{"compound": "lead zirconate (PbZrO₃)", "space_group": "P2₁/c, no. 14", "method": "DFT-HSE06", "formation energy [eV per atom]": -2.52}
{"compound": "Mg4HfZrTi2O12", "space_group": "R3", "method": "DFT-PBEsol", "formation energy [eV per atom]": -3.14}
{"compound": "ScTiCo₂", "space_group": "Fm3̄m, no. 225", "method": "optPBE-vdW", "remark": "doubtful: it includes the strain energy of another functional's geometry", "formation energy [eV per atom]": -0.39}
{"compound": "TaV2Rh3Ni6", "space_group": "C2/m", "method": "PET-OMat-S (machine-learned potential)", "formation energy [eV per atom]": -0.32}
{"compound": "Co₆BPb₂", "space_group": "Fm3̄m, no. 225", "method": "MACE-MPA-0 (machine-learned potential)", "formation energy [eV per atom]": 0.25}
{"compound": "LaCu₃", "space_group": "P6₃/mmc, no. 194", "method": "BEEF-vdW", "formation energy [eV per atom]": -0.14}
{"compound": "BaSrAgSbO₆", "space_group": "I4̄, no. 82", "method": "DFT (LDA)", "formation energy [eV per atom]": -2.11}
{"compound": "Ag₄SiGeS₆", "space_group": "Cm, no. 8", "method": "SCAN", "remark": "doubtful: it includes the strain energy of another functional's geometry", "formation energy [eV per atom]": -0.37}